First-principles data

| crystal | system | theory | remark | result |
|---|---|---|---|---|
| clean (100) facet of the cubic polymorph of TaN (distorted structure) | N atom (bonded to H, C and Si, and to Ta of the surface; one of 2 alike) of intact adsorbed SiH2(NHtBu)2, adsorbate coverage of 0.65 per nm² | r2SCAN ΔSCF on r2SCAN+rVV10 geometries | not checked against measurements; the thin slab distorts; the surface is metastable, as it has a lower form; the slab is probably too thin, so it may be 0.4 eV off | initial-state part of the N 1s shift (relative to N bonded to H, C and Si in gaseous SiH2(NHtBu)2, after adding the adsorbate-free surface's work function) 1.96 eV |
| SiO2/Si3N4 | N atom (bonded to 2 Si at 1.67 to 1.73 Å and 1 Al at 1.85 Å; bonded to the added Al; 2.9 Å into the amorphous Si3N4 from the interface) at a Si dangling bond (backed by three N) with Al in place of the Si (charge -3; spin moment 1 μB; 2.1 Å into the amorphous Si3N4 from the interface) in a stack | PBEsol ΔSCF on HSE06 geometries | atoms' shifts narrowly missed their lab check; one small model of the interface | initial-state part of the N 1s shift (relative to the same atom without the defect) -2.42 eV; final-state (screening) part of the N 1s shift (relative to the same atom without the defect) -0.15 eV |
| clean RuAl(110) | N atom (bonded to 2 C and Hf) of intact adsorbed HfCp(NMe2)3, adsorbate coverage of 1.00 per nm² | r2SCAN ΔSCF on r2SCAN+rVV10 geometries | not checked against measurements; partly dissociated, with a bond stretched by over 18%; at best metastable, as a reacted form is lower | initial-state part of the N 1s shift (relative to N bonded to 2 C and Hf in gaseous HfCp(NMe2)3, a mean over 3 such atoms, after adding the adsorbate-free surface's work function) 1.21 eV |
| OH-terminated m-ZrO2(-111) (4.5 bridging OH nm⁻²) | N atom (in C12H33HfN4; bonded to 2 C and Hf; one of 2 alike) of reacted Hf(NEtMe)4 (turned into C12H33HfN4 (with H from the slab, on O and Zr)), adsorbate coverage of 0.75 per nm² | r2SCAN ΔSCF on r2SCAN+rVV10 geometries | not checked against measurements; other products may be lower | initial-state part of the N 1s shift (relative to N bonded to 2 C and Hf in gaseous Hf(NEtMe)4) 0.38 eV |